Simulation summary

* MnP-type NiSi with S substituted on Si sites at the (101) twin boundary, one solute atom per 1.01 nm²: RPBE (remark: not checked against measurements) segregation energy at the most stable site, relative to a substitutional site in bulk NiSi (negative = favorable segregation) -0.25 eV